{"compound": "GeSi5N8", "space_group": "Pm", "system": "+2% uniaxial strain along [100]", "method": "HSE06@PBE", "calculated bandgap [eV]": 5.40}
{"compound": "ordered Sn0.25Si0.75O2", "space_group": "C2/m", "system": "(010) in-plane biaxial strain of -3%, no out-of-plane cell relaxation", "method": "HSE06@PBE", "calculated bandgap [eV]": 6.21}
{"compound": "Al3NP2", "space_group": "P3m1", "system": "+1.5% biaxial strain in the (0001) plane", "method": "B3LYP", "calculated bandgap [eV]": 1.53}
{"compound": "Cs2SnBrClI4", "space_group": "I4mm", "system": "+1.5% biaxial strain in the (001) plane", "method": "DFT-LDA", "calculated bandgap [eV]": 0.00}
{"compound": "AlIn2P3", "space_group": "I-4m2", "method": "RPBE", "calculated bandgap [eV]": 1.24}
{"compound": "Pt3Cd3In2", "space_group": "Pmm2", "method": "SCAN", "calculated bandgap [eV]": 0.00}
{"compound": "CoAs6Te2", "space_group": "P-62m", "method": "DFT-LDA", "calculated bandgap [eV]": 0.00}
{"compound": "ordered Hf0.5Zr0.5Ge", "space_group": "Pmmn", "method": "revPBE", "calculated bandgap [eV]": 0.00}
{"compound": "ordered RuGe0.75Si0.25", "space_group": "R3", "system": "+2% equibiaxial strain in (0001)", "method": "GW (G0W0@PBE)", "remark": "doubtful: the k-points may have missed a band edge, or a crossing of bands", "calculated bandgap [eV]": 0.25}
{"compound": "beta-Si3N4", "space_group": "P63/m", "method": "HSE06 hybrid DFT", "calculated bandgap [eV]": 5.78, "experimental value": "Si3N4 (amorphous): band gap = 5.0 eV (298 K)"}
{"compound": "ZnCdMg6O8", "space_group": "P2/m", "method": "HSE06@PBE", "calculated bandgap [eV]": 4.39}
{"compound": "SiC", "space_group": "P-6m2", "system": "+2% uniaxial strain along [1-100], other dimensions held", "method": "HSE06 hybrid DFT", "calculated bandgap [eV]": 2.41, "experimental value": "unstrained SiC (2H, P63mc): band gap = 3.3 eV (298 K, indirect, approximate)"}
{"compound": "Ta2HfPbSe8", "space_group": "Cm", "method": "GGA-PBEsol", "remark": "doubtful: the gap is so narrow that the bands may be crossed or inverted", "calculated bandgap [eV]": 0.10}
{"compound": "NaCa2LaTi4O12", "space_group": "P-42m", "method": "HSE06+D3(BJ)-ATM", "calculated bandgap [eV]": 3.34}
{"compound": "TaScO4", "space_group": "P-4m2", "system": "constrained to the YTaO4 lattice", "method": "r2SCAN meta-GGA", "calculated bandgap [eV]": 3.08}
{"compound": "Li2RhScO4", "space_group": "P-3m1", "method": "r2SCAN meta-GGA", "calculated bandgap [eV]": 1.41}
{"compound": "ordered Ge1.5Si1.5N4", "space_group": "C2", "method": "HSE06@PBE", "calculated bandgap [eV]": 4.22}
{"compound": "Zr3Ta5C8", "space_group": "R-3m", "method": "GGA-PBE", "calculated bandgap [eV]": 0.00}
{"compound": "t-HfO2", "method": "r2SCAN meta-GGA", "calculated bandgap [eV]": 5.29, "experimental value": "HfO2 (phase not stated): band gap = 5.8 eV"}
{"compound": "BiCl3", "system": "sheet, isotropic in-plane strain of -2.4%", "method": "HSE06@PBE", "calculated bandgap [eV]": 4.42}
{"compound": "ordered Ga0.5Al0.5N", "space_group": "Pmn21", "system": "+3% equibiaxial strain in (100)", "method": "GLLB-SC", "calculated bandgap [eV]": 3.89}
{"compound": "NbTaS3Se", "space_group": "P3m1", "system": "+0.8% equibiaxial strain in (0001)", "method": "LDA (VWN)", "calculated bandgap [eV]": 0.00}
{"compound": "AlCu2ScO4", "space_group": "C2/m", "method": "DFT-LDA", "calculated bandgap [eV]": 2.06}
{"compound": "InAg2Au", "space_group": "P3m1", "system": "(11-20) in-plane biaxial strain of +2.4%, no out-of-plane cell relaxation", "method": "GGA-PBE", "calculated bandgap [eV]": 0.00}